Computed values

Within r2SCAN, an O atom (bonded to 4 In; 2.66 Å from the defect) at an O vacancy holding one H (charge +1; as H on metal; the missing O was bonded to 3 In; nearest metals In at 2.1 Å, In at 2.2 Å, In at 2.3 Å, In at 3.1 Å and In at 3.2 Å) in amorphous In2O3 (remark: not checked against measurements; a learned potential made the glass; without the cell's charged background, about 0.2 eV higher per unit of positive charge; with the core hole its sign may differ) is found to have an initial-state contribution to the O 1s binding energy shift from the average over O atoms in the defect-free film of 0.10 eV and an initial-state O 1s core-level binding energy shift relative to the same atom in the defect-free structure of -0.05 eV.
Within PBEsol on HSE06 geometries, the Bi–vacancy pair (E center) in diamond cubic elemental silicon (space group Fd-3m) (charge +1, spin 1, about Cs symmetry, nucleus: Si with 3 Si at 2.34 to 2.35 Å, with the most spin, mean of 2 alike) (remark: the ground state is unsure; not a gapped ground state in this method; the isotropic part lacks core polarization) is found to have an isotropic HFCC of ²⁹Si of -88.7 MHz and an A_dip(²⁹Si) (A∥ = A_iso + 2A_dip) of -15.9 MHz.
Zn on Ga's site next to a vacancy of N in wurtzite GaN (space group P63mc) (net spin 0 μB at charge +2 and 1 μB at charge +1) was studied in HISS + one-dimensional multiphonon theory with HSE06 coupling (remark: one charge is never the lowest (negative U); other routes probably dominate; such values missed their lab check badly, and real capture can be far faster), where its σn(T = 300 K) for direct multiphonon capture of an electron at a defect of charge +2 equals 7.5e-20 cm².
The band of the bend of IrH bonded to 9 Ir (the higher in wavenumber of 2 such; one mode per cell) at the reacting site after the step H2O → OH* + H* (H2O dissociates at a bond to H) on adsorbate-free Ir(111) (simulation cell of 1.0 nm²) was studied in rev-vdW-DF2 (remark: not checked against measurements; the product may have lower forms), where its IR intensity per cell from the dynamic dipole normal to the surface equals 2.6 km/mol.
Within r²SCAN on HSE06 geometries, an O-site vacancy paired with Ga-site Ca in beta-gallium sesquioxide (space group C2/m) (charge +2, spin 1/2, on the Ga site with 4 O at a mean 1.84 Å and the O site with 3 Ga at a mean 1.91 Å, about C1 symmetry, nucleus: Ga with 6 O at 1.92 to 2.08 Å, 2.06 Å from the atom with the most spin) is found to have a local spin population from Voronoi analysis of -0.007 electrons.
Within r²SCAN+rVV10, the band of the bend of CH bonded to two C and Hf (mixed with the C-C stretch of CH bonded to two C and Hf; the 4th highest in wavenumber of 6 such; 4 modes per cell) at the reacting site after the step O-H* + HfCp2Me2 → O-Hf(C5H5)2Me* + CH4 on α-cristobalite SiO2(101) surface with 4.9 single silanol groups per nm² (simulation cell of 1.6 nm²) (remark: such values missed their lab check in r2SCAN+rVV10; the product may have lower forms) is found to have a lowest harmonic frequency in the band of 1030 cm-1 and a highest harmonic normal-mode frequency within the band of 1040 cm-1.
The (100) facet of CuAu (space group P4/mmm) (L1₀, 16.1 Å slab relaxed in a 1×1 surface cell, cleaved between planes 2.01 Å apart, mixed Cu/Au termination on both faces, Cu atom 1.99 Å below the outermost atom) was studied in r2SCAN, where its vertical shift from the bulk lattice site (positive towards the vacuum) equals 0.02 Å, its magnitude of the lateral shift from the unrelaxed bulk position equals 0.00 Å, its q_Bader equals 0.37 e and its nearest Cu–Au separation equals 2.677 Å.
Within r²SCAN+rVV10, the ligand transfer F* + SiBr4 → Br* + SiFBr3, which hands Br to a top Hf atom (originally bonded to 5 F and 3 O) on F-covered monoclinic HfO2(-111), 18.3 F atoms/nm² (cell area 1.31 nm²) (remark: the starting site has a lower form; the surface is metastable, as it has a lower form) is found to have a qTS(F) of the reacting atom (Bader) of -0.86 e, a qTS(Si) of the reacting atom (Bader) of 2.70 e and a qTS(Br) of the reacting atom (Bader) of -0.55 e.
Within TASK, N_O with added F near the a-HfO2/a-In2O3 interface (5.5 Å from interface 1 on the amorphous In2O3 side) (remark: one site in one model; one charge is only metastable; the glass itself may hold the carrier; includes a wider rearrangement of the stack; an unsure charge correction; the same calculation in HSE06 missed its lab check) is found to have a defect level (+4/+3) above EV of a-In2O3 of 2.48 eV.
Within HSE06 on r²SCAN+rVV10 geometries, tetragonal P42/nmc Hf0.5Zr0.5O2 with Be substituting 3.12% of the cation sites and charge-compensating vacancies on 1.56% of the O sites (Zr16Hf15BeO63 SQS supercell, one configuration, matched to the polar phase's (111) plane at -2% biaxial strain, own lowest-energy orientation) (remark: not checked against measurements; the tetragonal cell is distorted, and is tetragonal only on average) is found to have a shift of the highest occupied level from its position in the polar Pca2_1 film, using anion alignment of -0.06 eV and a ΔE_CBM vs polar Pca21 film (anion alignment) of 0.10 eV.
Within B3LYP-D4/C-PCM with no outer waters, Zn(C6H15NO3)(H2O)2²⁺ (aq) (distorted octahedral, singlet, ligand bound by 3 alcohol OH and 1 amine N, protonated at coordinated alcohol O ×3; ligand, in any protonation state: triethanolamine) is found to have a length of the bond between Zn and the amine N of the ligand of 2.148 Å, a shortest bond length from Zn to the ligand's alcohol OH of 2.150 Å, a longest bond length from Zn to the ligand's alcohol OH of 2.167 Å, a shortest Zn–O(water) distance of 2.074 Å and a Zn–H2O bond length (max) of 2.131 Å.
Within optB88-vdW on rev-vdW-DF2 geometries, an ordered monolayer of the alkyne C20H38 (R-C≡CH → RCC* + ½ H2, R = octadecyl) on bare Pt(111) (remark: not checked against measurements; a small difference, which magnifies errors; at one density or more, includes a rearrangement of the surface) is found to have a differential reaction energy per molecule from 3.75 to 4.28 molecules/nm² (negative = favorable) of -3.1 eV and a differential reaction energy per molecule from 4.28 to 5.00 molecules/nm² (negative = favorable) of -3.2 eV.